First-principles data

Task: estimate the MS-B86bl result for the (100) surface of SrMgAg5 (I-4m2) (10.8 Å film).
Answer: density of states N(E) averaged over approximately E$_{F}$ ± 0.2 eV 0.409 states/eV per atom

Q: What does r2SCAN give for Mg at the Ag position (Mg$_\text{Ag}$) (site 2 of 4) in Al$_{7}$Ag$_{4}$ (P1, No. 1) (1/12 substitution)?
A: The energy of substitution is -0.10 eV.